Calculations on an C atom in an interstitial position near the boundary between nitrided SiO2 and 4H-SiC polar faces (0.6 Å into the amorphous SiO2 from interface 2, the C face, (000-1), of 4H-SiC against nitrided SiO2, bonded to 1 N + 1 O + 1 Si at charge +2, bonded to 1 N + 1 O + 2 Si at charge -2) with TASK (remark: one site in one model; one charge is only metastable; includes a wider rearrangement of the stack; its depth differs with its charge; the same calculation in HSE06 missed its lab check) yield a thermodynamic charge-state transition energy (+1/0) measured from the valence band top of 4H-SiC of -1.12 eV.
Calculations on a near-interface C dangling bond (three C–Si back bonds) in Al2O3/4H-SiC(0001) after F addition (1.0 Å from the Al2O3/4H-SiC(000-1) C-face interface (interface 2), on the 4H-SiC side) with hybrid DFT (HSE06) (remark: one site in one model; a lower structure may be missing; the passivant doesn't stay bonded at the defect; the defect moves or rebonds away from this site; its depth differs with its charge; this method missed its lab check) yield a thermodynamic charge-state transition energy (0/-1) measured from the valence band top of 4H-SiC of 0.95 eV.